Computed values

According to DFT-PBE, a neutral Ga-on-In antisite defect in InGaO3 [R32] (40-atom cell) has an average outward breathing displacement of the defect's nearest neighbours of -0.113 Å and a largest displacement magnitude among host-lattice atoms of 0.171 Å.
According to DFT-r2SCAN, FeTaO4(001) surface [P2_1/c] (10.2 Å film) (remark: not the ground state) has a VBM depth below vacuum of 6.38 eV.